- Gd2Pt2BiSb (space group P-4m2): r2SCAN largest local moment 7.05 μ_B, magnetisation μ0M 0.00 T, abs((N_↑ − N_↓)/(N_↑ + N_↓)) at EF 0.0 %, energy of the lowest non-ferromagnetic order relative to the ferromagnetic state -4 meV per magnetic atom
- Co5Li3O10 (space group C2/m): r2SCAN (remark: the magnetic order is undecided) largest local moment 0.42 μ_B, magnetisation μ0M 0.00 T, abs((N_↑ − N_↓)/(N_↑ + N_↓)) at EF 0.0 %, energy of the lowest non-ferromagnetic order relative to the ferromagnetic state -2 meV per magnetic atom
- F15Fe5K3 (space group Pbam): r²SCAN+U+rVV10 (remark: the magnetic order is undecided) largest local moment 3.92 μ_B, magnetisation μ0M 0.22 T, abs((N_↑ − N_↓)/(N_↑ + N_↓)) at EF 100 %, energy of the lowest non-ferromagnetic order relative to the ferromagnetic state -24 meV per magnetic atom
- BaGd2O4 (space group Pnma): HSE06 largest local moment 6.87 μ_B, magnetisation μ0M 0.00 T, energy of the lowest non-ferromagnetic order relative to the ferromagnetic state -2 meV per magnetic atom
- BiCrS3 (space group Cmcm): PBE largest local moment 2.61 μ_B, magnetisation μ0M 0.00 T, energy of the lowest non-ferromagnetic order relative to the ferromagnetic state -6 meV per magnetic atom
- BCo2Mn2 (space group Ibam): r2SCAN largest local moment 2.94 μ_B, magnetisation μ0M 0.00 T, abs((N_↑ − N_↓)/(N_↑ + N_↓)) at EF 0.0 %, energy of the lowest non-ferromagnetic order relative to the ferromagnetic state -30.1 meV per magnetic atom
- As4CaCo4K (space group P4/mmm): r2SCAN largest local moment 0.94 μ_B, magnetisation μ0M 0.00 T, abs((N_↑ − N_↓)/(N_↑ + N_↓)) at EF 0.0 %, energy of the lowest non-ferromagnetic order relative to the ferromagnetic state -26 meV per magnetic atom
- CrF4Sr (space group Cmc21): r²SCAN+rVV10 largest local moment 3.06 μ_B, magnetisation μ0M 0.00 T, energy of the lowest non-ferromagnetic order relative to the ferromagnetic state -7.5 meV per magnetic atom